HSE06 predicts that a neutral tantalum monovacancy in orthorhombic TaCuGe (Pnma) (24-atom cell, from the pure elements) (remark: doubtful: it includes the strain energy of another functional's geometry) has an energy of formation of 1.9 eV.
MACE-MPA-0 (machine-learned potential) gives a neutral nickel monovacancy (10-fold site) in monoclinic YCo4Ni8 (C2/m) (26-atom cell, from the pure elements) an energy of formation of 1.4 eV.
MACE-MPA-0 (machine-learned potential) gives a neutral oxygen monovacancy (site 7 of 9) in monoclinic K3TaNb2O9 (Pm) (30-atom cell, from the pure elements) an energy of formation of 4.7 eV.
vdW-DF2 predicts that a neutral selenium monovacancy (next to 1 Cd and 3 Zn) in tetragonal ordered Mg0.125Cd0.125Zn0.75Se (P-4m2) (32-atom cell, from the pure elements) (remark: doubtful: it includes the strain energy of another functional's geometry) has an energy of formation of 2.3 eV.